## Cu5AuSnGe (Pmm2), (201) surface
r2SCAN meta-GGA results
specific surface energy: 0.93 J/m²

## Th₂NiP₂(202̄3) slab (P6₃/mmc, hexagonal), spin-paired calculation
r2SCAN meta-GGA results
specific surface energy: 1.54 J/m²

## Ti₄Mn₂InAl(111) slab (P4̄m2, tetragonal)
r2SCAN meta-GGA results
specific surface energy: 2.01 J/m²

## ScZrS2 (P63/mmc), (20-21) surface
r²SCAN+rVV10 results
specific surface energy: 1.47 J/m²

## SbO(PO₄) (C2/c, monoclinic), (110)-oriented surface
r²SCAN+rVV10 results
specific surface energy: 1.18 J/m²

## Zr2Nb5WFe11 (P-6m2), (10-12) surface
r2SCAN meta-GGA results
specific surface energy: 2.59 J/m²

## Fr₂PtSb₂(350) slab (Cmcm, orthorhombic)
r2SCAN meta-GGA results
specific surface energy: 0.19 J/m²

## LiTh₃SbO₅(001) slab (P4/nmm, tetragonal)
r2SCAN meta-GGA results
specific surface energy: 0.86 J/m²

## NiBe (P213), (221) surface, no spin
r2SCAN meta-GGA results
specific surface energy: 2.49 J/m²

## HfCrP(112) slab (Pnma, orthorhombic)
r2SCAN meta-GGA results
specific surface energy: 1.87 J/m²

## TmB₁₂C₂(031) slab (Immm, orthorhombic)
r2SCAN meta-GGA results
specific surface energy: 1.91 J/m²

## Fr₂Te(0001) slab (P6₃/mmc, hexagonal)
r²SCAN+rVV10 results
remark: perhaps lowered by a distortion
specific surface energy: 0.26 J/m²

## Nb₈Mn₁₂Be₃Al(100) slab (P2/m, monoclinic)
r2SCAN meta-GGA results
specific surface energy: 2.44 J/m²

## Nb6Mn6ZnGaSi4 (C2/m), (20-1) surface
r2SCAN meta-GGA results
specific surface energy: 2.31 J/m²

## Fe5Co3Al20 (Amm2), (011) surface
r2SCAN meta-GGA results
specific surface energy: 1.66 J/m²

## NaZnIn3Bi4 (P-43m), (210) surface
r²SCAN+rVV10 results
specific surface energy: 0.53 J/m²